DFT results

gaseous Sn(OH)4⁺, doublet, cation of: tetrahydroxotin
functional: ωB97X-D3(BJ)
q_Hirshfeld(Sn): 1.01 e
algebraically smallest sum of Hirshfeld atomic charges over one hydroxo ligand: -0.08 e
most positive Hirshfeld partial charge on a single hydroxide ligand: 0.08 e
spin population (Hirshfeld) of the tin atom: 0.00
minimum Hirshfeld spin population ρ_s of an individual OH ligand: 0.00
max. Hirshfeld spin on one OH ligand: 0.51

O interstitial in amorphous InGaZnO₄, at a site where it rests at charge 0 as a peroxide ion, with O bonded to Ga at 1.85 Å, In at 2.28 Å, In at 2.29 Å, and O bonded to Zn at 1.96 Å, In at 2.22 Å, Fermi level at the conduction band minimum, against ½O2
functional: HSE06 hybrid DFT
remark: a learned potential made the glass; not checked against measurements, and a related check on crystals missed; one site in one model
E_f (q = 0): 1.27 eV
E_f (q = -2): -0.75 eV

amorphous HfO₂ with no terminating surface groups, reaction BuSH → SBu* + H* (by S-H scission; BuSH = butanethiol), slab cell with a surface area of 1.19 nm²
functional: HSE06-D3(BJ)//r2SCAN+rVV10
remark: not checked against measurements; one patch of a glass that a learned potential made
energy change from isolated reactants to adsorbed products, surface annealed: -2.47 eV

polar orthorhombic ZrO₂ whose cation sites are 6.25% Gd and 3.12% Ce, with 1.56% of the O sites vacant to compensate, relaxed lattice parameters and positions (zero stress), one Zr₂₉Gd₂CeO₆₃ SQS, no configurational averaging
functional: r2SCAN+rVV10
Gd effective coordination number: 6.9
d_mean(Gd), bond length: 2.316 Å
Zr effective coordination number: 6.6
d_mean(Zr), bond length: 2.144 Å
Ce effective coordination number: 6.5
d_mean(Ce), bond length: 2.272 Å

Si(100)-(2×1), with one Cl on each dimer atom, after replacing 5.1 Cl per nm² by F, removal of one surface atom as SiF2(g), 1.18 nm² cell
functional: r2SCAN+rVV10
remark: not checked against measurements; an upper bound
removal energy at the easiest site found, with any ligands taken from the surface: 4.94 eV

gas-phase reaction BH2(SMe) → BH2 + SMe
functional: a collision-limit estimate on CCSD(T)//PBE0-D3(BJ)
remark: not checked against measurements
upper-limit estimate of log10(k_∞ / s⁻¹) at T = 200 °C: -32.7
upper-limit estimate of log10(k_∞ / s⁻¹) at T = 300 °C: -23.8
upper-limit estimate of log10(k_∞ / s⁻¹) at T = 400 °C: -17.6

isolated Ru adatom on Rh(111) under 3% biaxial tensile strain
functional: RPBE
remark: not checked against measurements; functionals disagree on its spin
adatom migration barrier for hopping in the most favourable direction: 0.349 eV

second transition state in the aqueous cleavage of the Si-N bond of SiF3-NHSiH3 (a cluster model of silicon nitride) by OH⁻ with N(CH3)4⁺, 3 further explicit waters, etchant at 1 mol/L, its parts already together, associative path; at this point: H transfer
functional: ωB97M-V/SMD//B3LYP-D4
Si-N WBO (bond to leaving group): 0.51
charge of the central Si in Knizia's intrinsic atomic orbital scheme: 1.97 e
leaving-nitrogen IAO charge: -1.04 e